Calculated properties

Pd on Ta's site in B-Ta2O5 (C2/c) was studied in r2SCAN meta-GGA (remark: this charge state isn't settled), where its Pd–O nearest-neighbour bond length for charge -2 equals 1.96 angstrom, its off-centre displacement of the Pd atom at charge -2 equals 0.16 angstrom, its Pd–O nearest-neighbour bond length for charge -3 equals 2.08 angstrom, its off-centre displacement of the Pd atom at charge -3 equals 0.11 angstrom, its Pd–O nearest-neighbour bond length for charge -5 equals 2.04 angstrom and its off-centre displacement of the Pd atom at charge -5 equals 1.06 angstrom.

A Pd_Nb center in trigonal LN was studied in DD-RSH-CAM, where its Pd–O nearest-neighbour bond length for charge -3 equals 2.14 angstrom, its off-centre displacement of the Pd atom at charge -3 equals 0.14 angstrom, its Pd–O nearest-neighbour bond length for charge -4 equals 2.15 angstrom and its off-centre displacement of the Pd atom at charge -4 equals 0.04 angstrom.

A Pd_Mg center in ordered Mg0.5Zn0.5O (Pmc2_1, #26) (ordered alloy) was studied in HSE06 hybrid DFT, where its Pd–O nearest-neighbour bond length for charge -1 equals 2.09 angstrom and its off-centre displacement of the Pd atom at charge -1 equals 0.55 angstrom.

A Pd_W center in tungstic oxide (P2_1/c, #14) was studied in HSE06 hybrid DFT, where its Pd–O nearest-neighbour bond length for charge +1 equals 1.88 angstrom, its off-centre displacement of the Pd atom at charge +1 equals 0.44 angstrom, its Pd–O nearest-neighbour bond length for charge -2 equals 1.92 angstrom, its off-centre displacement of the Pd atom at charge -2 equals 0.18 angstrom, its Pd–O nearest-neighbour bond length for charge -3 equals 1.94 angstrom and its off-centre displacement of the Pd atom at charge -3 equals 0.21 angstrom.